PdAuBi$_3$ (P2$_1$/m), slab: large; DFT (r2SCAN) (remark: +0.64 eV on another face); r²SCAN adsorption energy difference ΔE_H − ΔE_CO: 0.95 eV